Computed values

Compound  Case  Method  Remark  log10 of the forward rate constant in s⁻¹ at 200 °C  log10 of the forward rate constant in s⁻¹ at 300 °C  log10 of the forward rate constant in s⁻¹ at 400 °C  Decadic logarithm of the reactive sticking coefficient at 300 °C in the absence of blocking by the layer
reaction Ru(EtCp)(dmpd)* → Ru(dmpd)* + (EtCp)* on Ru(0001) precovered with 5.0 O per nm²  1.59 nm² cell, dmpd: 2,4-dimethylpentadienyl  harmonic transition-state theory on optB88-vdW//rev-vdW-DF2  the same calculation in rev-vdW-DF2 missed its lab check on clean surfaces' barriers; the saddle is mainly another motion than the bond's breaking; may be too fast, as any rise to the separated fragments isn't counted  -6.9  -3.4  -0.9  -6.0